| Formula | Case | Theory | Remark | Result |
|---|---|---|---|---|
| reaction Ru(C2H5)Cp(CO)2* + O* → Ru(C2H5)Cp(CO)* + CO2* on Ru(10-11) | - | harmonic transition-state theory on rev-vdW-DF2 | this method missed its lab check on barriers; the saddle is only one stage's, and another may be higher; the barrier may be far too high, as the path may not begin at the reactant's lowest pose; DFT didn't follow the whole path | log10 of the forward reaction rate per site in s⁻¹ at unit coverages and 200 °C -5.2; log10 of the forward reaction rate per site in s⁻¹ at unit coverages and 300 °C -2.0; log10 of the forward reaction rate per site in s⁻¹ at unit coverages and 400 °C 0.2 |
| *Hf(CH3O) → *Hf + *CH3O on HfN(100), Hf/N-terminated | - | harmonic transition-state theory on r2SCAN+rVV10//rev-vdW-DF2 | the same calculation in rev-vdW-DF2 missed its lab check on barriers | log10 of the forward rate coefficient in s⁻¹ at 200 °C -2.1; log10 of the forward rate coefficient in s⁻¹ at 300 °C 0.5; log10 of the forward rate coefficient in s⁻¹ at 400 °C 2.2; log10 of the reverse reaction rate per site in s⁻¹ at unit coverages and 300 °C 6.1 |
| bond scission in Mo(NH)I* to give MoI* and NH* on a β-Mo2N(001) slab terminated by Mo and N atoms | - | harmonic transition-state theory on optB88-vdW//rev-vdW-DF2 | the same calculation in rev-vdW-DF2 missed its lab check on barriers; the program warned about an electronic state; a lower path, on which other bonds change too, may exist | log10 of the forward rate coefficient in s⁻¹ at 200 °C -0.9; log10 of the forward rate coefficient in s⁻¹ at 300 °C 1.5; log10 of the forward rate coefficient in s⁻¹ at 400 °C 3.1 |
| the reaction SiH3N(C(CH3)(NCH(CH3)2))(CH(CH3)2)* → SiH2N(C(CH3)(NCH(CH3)2))(CH(CH3)2)* + H* on Cu(111) | - | harmonic transition-state theory on r2SCAN+rVV10//rev-vdW-DF2 | the same calculation in rev-vdW-DF2 missed its lab check on barriers; a lower, chelated state may have been missed | log10 of the forward rate coefficient in s⁻¹ at 200 °C 13.0; log10 of the forward rate coefficient in s⁻¹ at 300 °C 13.1; log10 of the forward rate coefficient in s⁻¹ at 400 °C 13.1 |
| reaction Ir(hfac)(CO)2* → Ir(hfac)(CO)* + CO* on Ir(111) precovered with 5.6 NH per nm² | 1.61 nm² cell, hfac: hexafluoroacetylacetonate | harmonic transition-state theory on RPBE//rev-vdW-DF2 | the layer rearranges into a lower form than its reference; the layer has a lower arrangement that the search missed; the barrier may be too high, as the path starts above the reactants' lowest state; counts from the reactant's rearranged layer; the top may be too high, as its layer is in a higher form than the reactant's; the search may have missed a lower arrangement of the layer; may be too fast, as any rise to the separated fragments isn't counted | log10 of the forward rate coefficient in s⁻¹ at 200 °C 4.9; log10 of the forward rate coefficient in s⁻¹ at 300 °C 6.3; log10 of the forward rate coefficient in s⁻¹ at 400 °C 7.4 |
| surface reaction CH2NH2_ads → CHNH2_ads + H_ads on RuAl(110), Al/Ru termination | - | harmonic transition-state theory on optB88-vdW//rev-vdW-DF2 | the same calculation in rev-vdW-DF2 missed its lab check on barriers | log10 of the forward rate coefficient in s⁻¹ at 200 °C 9.8; log10 of the forward rate coefficient in s⁻¹ at 300 °C 10.3; log10 of the forward rate coefficient in s⁻¹ at 400 °C 10.7; log10 of the reverse reaction rate per site in s⁻¹ at unit coverages and 300 °C 7.5 |
| SiH2Cl2* scission to SiH2Cl* + Cl* on Si-terminated NiSi2 (111) precovered by 8.7 Cl nm⁻² | surface cell area 1.15 nm² | harmonic transition-state theory on rev-vdW-DF2 | this method missed its lab check on clean surfaces' barriers; the surface itself rearranges; the barrier may be too high, as the path starts above the reactants' lowest state; the layer rearranges into a higher form than its reference, and a lower one may exist | log10 of the forward rate coefficient in s⁻¹ at 200 °C -21.1; log10 of the forward rate coefficient in s⁻¹ at 300 °C -15.5; log10 of the forward rate coefficient in s⁻¹ at 400 °C -11.5 |
| acac* → CH3C(O)CC(CH3)O* + H* step on the Co/Si-terminated (110) facet of CoSi2 | acac: acetylacetonate | harmonic transition-state theory on RPBE//rev-vdW-DF2 | - | log10 of the forward rate coefficient in s⁻¹ at 200 °C 7.3; log10 of the forward rate coefficient in s⁻¹ at 300 °C 8.4; log10 of the forward rate coefficient in s⁻¹ at 400 °C 9.2 |
| the reaction CH3OH* → CH2OH* + H* on Al/Cu-terminated θ-CuAl2(101) | - | harmonic transition-state theory on rev-vdW-DF2 | this method missed its lab check on barriers | log10 of the forward rate coefficient in s⁻¹ at 200 °C -4.8; log10 of the forward rate coefficient in s⁻¹ at 300 °C -1.9; log10 of the forward rate coefficient in s⁻¹ at 400 °C 0.2; log10 of the reverse reaction rate per site in s⁻¹ at unit coverages and 300 °C 0.7; log₁₀ of the surface reaction probability per collision from the gas phase at 300 °C -11.9 |
| F atom transfer from adsorbed Al(C2H5)F2 to the Al-terminated NiAl(100) surface, leaving Al(C2H5)F* | - | harmonic transition-state theory on RPBE//rev-vdW-DF2 | - | log10 of the forward rate coefficient in s⁻¹ at 200 °C 9.6; log10 of the forward rate coefficient in s⁻¹ at 300 °C 10.2; log10 of the forward rate coefficient in s⁻¹ at 400 °C 10.6; log10 of the reverse reaction rate per site in s⁻¹ at unit coverages and 300 °C 8.9; log₁₀ of the surface reaction probability per collision from the gas phase at 300 °C 0.0 |
| the reaction Ni(iPr-amd)2* + H* → Ni(iPr-amd)* + HiPr-amd* on Al-terminated Ni2Al3(10-11) | HiPr-amd: N,N'-diisopropylacetamidine, iPr-amd: N,N'-diisopropylacetamidinate | harmonic transition-state theory on optB88-vdW//rev-vdW-DF2 | the same calculation in rev-vdW-DF2 missed its lab check on barriers; the barrier may be far too high, as the path may not begin at the reactant's lowest pose | log10 of the forward reaction rate per site in s⁻¹ at unit coverages and 200 °C -5.6; log10 of the forward reaction rate per site in s⁻¹ at unit coverages and 300 °C -2.2; log10 of the forward reaction rate per site in s⁻¹ at unit coverages and 400 °C 0.2; log10 of the reverse reaction rate per site in s⁻¹ at unit coverages and 300 °C -6.5 |
| the reaction AlCl3* → AlCl2* + Cl* on Al/Sc-terminated Al3Sc(111) precovered with 5.2 I per nm² | 1.16 nm² cell | harmonic transition-state theory on RPBE//rev-vdW-DF2 | the saddle has no imaginary mode on a rigid slab; the layer rearranges into a higher form than its reference, and a lower one may exist; may be too fast, as any rise to the separated fragments isn't counted | log10 of the forward rate coefficient in s⁻¹ at 200 °C 2.2; log10 of the forward rate coefficient in s⁻¹ at 300 °C 4.0; log10 of the forward rate coefficient in s⁻¹ at 400 °C 5.3 |
| SiH2Cl2* → SiH2Cl* + Cl* on Si-terminated tetragonal WSi2(112) with 8.0 Cl/nm² preadsorbed | surface cell area 1.24 nm² | harmonic transition-state theory on optB88-vdW//rev-vdW-DF2 | the same calculation in rev-vdW-DF2 missed its lab check on clean surfaces' barriers; the surface itself rearranges; the layer rearranges into a lower form than its reference; the layer has a lower arrangement that the search missed; the barrier may be too high, as the path starts above the reactants' lowest state; counts from the reactant's rearranged layer; the top may be too high, as its layer is in a higher form than the reactant's; may include a further rebuilding of the surface | log10 of the forward rate coefficient in s⁻¹ at 200 °C -11.4; log10 of the forward rate coefficient in s⁻¹ at 300 °C -7.3; log10 of the forward rate coefficient in s⁻¹ at 400 °C -4.4 |
| reaction Ni(tmeda)Cl2* → NiCl2* + tmeda* on Ni/Si-terminated NiSi(111) precovered with 2.6 H per nm² | 1.54 nm² cell, tmeda: tetramethylethylenediamine | harmonic transition-state theory on optB88-vdW//rev-vdW-DF2 | the same calculation in rev-vdW-DF2 missed its lab check on clean surfaces' barriers; an adsorbed state may be short-lived; the path may rise further; only an estimate, as no saddle converged; may be too fast, as any rise to the separated fragments isn't counted | log10 of the forward rate coefficient in s⁻¹ at 200 °C 9.4; log10 of the forward rate coefficient in s⁻¹ at 300 °C 9.9; log10 of the forward rate coefficient in s⁻¹ at 400 °C 10.3 |
| reaction OH* → H* + O* on Si-terminated Mo3Si(110) precovered with 17.7 O per nm² | surface cell area 1.35 nm² | harmonic transition-state theory on rev-vdW-DF2 | this method missed its lab check on clean surfaces' barriers; the surface itself rearranges; the layer rearranges into a lower form than its reference; the layer has a lower arrangement that the search missed; the barrier may be too high, as the path starts above the reactants' lowest state; counts from the reactant's rearranged layer; the top may be too high, as its layer is in a higher form than the reactant's; may include a further rebuilding of the surface; may be too fast, as any rise to the separated fragments isn't counted | log10 of the forward rate coefficient in s⁻¹ at 200 °C -15.9; log10 of the forward rate coefficient in s⁻¹ at 300 °C -11.0; log10 of the forward rate coefficient in s⁻¹ at 400 °C -7.5 |
| splitting of adsorbed CH3CH(CH2)CH3 into adsorbed CH3C(CH2)CH3 and one hydrogen adatom on Al-terminated Al3Ta(110) with aluminum predeposited at an areal density of 17.2 atoms/nm² | surface cell area 1.4 nm² | harmonic transition-state theory on r2SCAN+rVV10//rev-vdW-DF2 | the same calculation in rev-vdW-DF2 missed its lab check on clean surfaces' barriers; the surface itself rearranges | log10 of the forward rate coefficient in s⁻¹ at 200 °C 4.9; log10 of the forward rate coefficient in s⁻¹ at 300 °C 6.4; log10 of the forward rate coefficient in s⁻¹ at 400 °C 7.4 |
| H2* dissociation to 2 H* on CH2CHCH2/Rh(211) at a coverage of 2.8 CH2CHCH2/nm² | surface cell area 1.07 nm² | harmonic transition-state theory on RPBE//rev-vdW-DF2 | an adsorbed state may be short-lived; it may split as it lands; the barrier may be too high, as the path starts above the reactants' lowest state | log10 of the forward rate coefficient in s⁻¹ at 200 °C 8.5; log10 of the forward rate coefficient in s⁻¹ at 300 °C 9.4; log10 of the forward rate coefficient in s⁻¹ at 400 °C 10.0 |
| step CH3NC(CH2)NCH2* → CH3NC(CH2)N* + CH2* on the (001) surface of η2-CuAl (b < c < a) with Al/Cu termination | - | harmonic transition-state theory on rev-vdW-DF2 | this method missed its lab check on barriers | log10 of the forward rate coefficient in s⁻¹ at 200 °C -2.1; log10 of the forward rate coefficient in s⁻¹ at 300 °C 0.7; log10 of the forward rate coefficient in s⁻¹ at 400 °C 2.6; log10 of the reverse reaction rate per site in s⁻¹ at unit coverages and 300 °C -6.6 |
| loss of one H atom from adsorbed Pt(CH2CHCH2)2 to the Pt(111) surface, leaving Pt(CH2CHCH2)(CH2CCH2)* and H* | - | harmonic transition-state theory on RPBE//rev-vdW-DF2 | - | log10 of the forward rate coefficient in s⁻¹ at 200 °C 6.5; log10 of the forward rate coefficient in s⁻¹ at 300 °C 7.8; log10 of the forward rate coefficient in s⁻¹ at 400 °C 8.7; log10 of the reverse reaction rate per site in s⁻¹ at unit coverages and 300 °C 7.0; log₁₀ of the surface reaction probability per collision from the gas phase at 300 °C -0.9 |
| reaction AlH3(N(CH3)3)* → AlH3* + N(CH3)3* on Al/Rh-terminated RhAl(110) precovered with 3.0 PF3 per nm² | surface cell area 1.01 nm² | harmonic transition-state theory on RPBE//rev-vdW-DF2 | no saddle, and the path may rise further; may be too fast, as any rise to the separated fragments isn't counted | log10 of the forward rate coefficient in s⁻¹ at 200 °C 7.7; log10 of the forward rate coefficient in s⁻¹ at 300 °C 9.0; log10 of the forward rate coefficient in s⁻¹ at 400 °C 9.8; common logarithm of the reaction probability per surface collision from the gas phase at 300 °C, layer blocking not included 0.0 |
| reaction MoHCp(CO)3* → MoHCp(CO)2* + CO* on Mo(110) precovered with 9.1 CO per nm² | surface cell area 1.75 nm² | harmonic transition-state theory on optB88-vdW//rev-vdW-DF2 | the same calculation in rev-vdW-DF2 missed its lab check on clean surfaces' barriers; the saddle has no imaginary mode on a rigid slab; may be too fast, as any rise to the separated fragments isn't counted | log10 of the forward rate coefficient in s⁻¹ at 200 °C 11.5; log10 of the forward rate coefficient in s⁻¹ at 300 °C 11.7; log10 of the forward rate coefficient in s⁻¹ at 400 °C 11.9 |
| Hf(CH3)* → Hf(CH2)* + H* on Si-terminated HfSi(210) (b < c < a) | - | harmonic transition-state theory on rev-vdW-DF2 | this method missed its lab check on barriers | log10 of the forward rate coefficient in s⁻¹ at 200 °C 3.3; log10 of the forward rate coefficient in s⁻¹ at 300 °C 5.0; log10 of the forward rate coefficient in s⁻¹ at 400 °C 6.2; log10 of the reverse reaction rate per site in s⁻¹ at unit coverages and 300 °C 8.2 |
| dissociation of adsorbed C2H6 into 2 adsorbed CH3 on W(110) | - | harmonic transition-state theory on optB88-vdW//rev-vdW-DF2 | the same calculation in rev-vdW-DF2 missed its lab check on barriers; only an estimate, as no saddle converged | log10 of the forward rate coefficient in s⁻¹ at 200 °C -0.8; log10 of the forward rate coefficient in s⁻¹ at 300 °C 1.6; log10 of the forward rate coefficient in s⁻¹ at 400 °C 3.3; log10 of the reverse reaction rate per site in s⁻¹ at unit coverages and 300 °C -4.3; log₁₀ of the surface reaction probability per collision from the gas phase at 300 °C -10.1 |
| the reaction SiHCl3* → SiCl3* + H* on Si-terminated tetragonal MoSi2(112) precovered with 4.0 N(CH3)2 per nm² | 1.24 nm² cell | harmonic transition-state theory on r2SCAN+rVV10//rev-vdW-DF2 | the same calculation in rev-vdW-DF2 missed its lab check on clean surfaces' barriers; the barrier may be too low, as DFT didn't follow the whole path; may be too fast, as any rise to the separated fragments isn't counted | log10 of the forward rate coefficient in s⁻¹ at 200 °C 1.1; log10 of the forward rate coefficient in s⁻¹ at 300 °C 3.1; log10 of the forward rate coefficient in s⁻¹ at 400 °C 4.5; common logarithm of the reaction probability per surface collision from the gas phase at 300 °C, layer blocking not included -10.3 |